Computed values

HISS predicts that BiPd4Sn in F-43m (constrained to the Ag4SnBi lattice) has a theoretical band gap of 0.00 eV. r²SCAN+SOC gives B2CoIr2Sc in Cccm (ε_biax = -1% in the (010) plane) a density of states within about 0.4 eV of the Fermi level of 0.399 states/eV per atom, an energy relative to the unstrained cell of 3.447 meV/atom and a mean in-plane stress, positive in tension of -4.712 GPa.